Computed values

crystal	symmetry	system	theory	result	experiment
AlMoNbTi	P4mm	+5.4% shear strain between [001] and [110]	r2SCAN+SOC	electronic DOS in a window of about ±0.2 eV centered on the Fermi energy 0.454 states/eV per atom; average vF 3.010 10⁵ m/s; strain energy 11.46 meV per atom; shear stress 4.065 GPa	-
In3SbSe2	Immm	at 0.5 GPa	BLYP	electronic DOS in a window of about ±0.2 eV centered on the Fermi energy 0.356 states/eV per atom	-
L12 FePd3	Pm-3m	-	r2SCAN+SOC	electronic DOS in a window of about ±0.2 eV centered on the Fermi energy 0.601 states/eV per atom; largest local magnetic moment (spin contribution) 3.503 μB; maximum absolute site-resolved orbital moment m_orb 0.061 μB	ordered moment 2.73 μB (Cu3Au type, for Fe, 300 K, neutron diffraction and magnetization)
In3AgNi2	Cmmm	-	r2SCAN+rVV10	electronic DOS in a window of about ±0.2 eV centered on the Fermi energy 0.478 states/eV per atom	-
GaIr2Hf	I4/mmm	-	HSE12s	electronic DOS in a window of about ±0.2 eV centered on the Fermi energy 0.174 states/eV per atom; average vF 10.81 10⁵ m/s	-
Y4MgZn	P4/mmm	-	HSE06	electronic DOS in a window of about ±0.2 eV centered on the Fermi energy 0.688 states/eV per atom; Hill-averaged shear modulus GH 36.15 GPa; Hill Young's modulus EH 86.25 GPa; second-order elastic constant C11 87.88 GPa; second-order elastic constant C12 28.21 GPa; second-order elastic constant C13 30.53 GPa	-
diindium sulfide	Cmcm	-4.5% biaxial strain in the (001) plane	vdW-DF-C09	electronic DOS in a window of about ±0.2 eV centered on the Fermi energy 0.235 states/eV per atom; strain energy 48.20 meV per atom; mean biaxial stress (tension positive) -7.865 GPa	-
W3Ta	Immm	+2% biaxial strain in the (001) plane	r2SCAN	electronic DOS in a window of about ±0.2 eV centered on the Fermi energy 0.355 states/eV per atom; average vF 7.694 10⁵ m/s; strain energy 18.38 meV per atom; mean biaxial stress (tension positive) 8.666 GPa	-